r2SCAN run on Σ3 (112)[11̄0] symmetric tilt grain boundary in L1₂ Al₃Sc with Mn at the Sc site, solute coverage 0.61 atoms/nm² (remark: not checked against measurements) finished: segregation energy from the same sort of site in bulk Al₃Sc (negative if bound) at the most stable site = -0.83 eV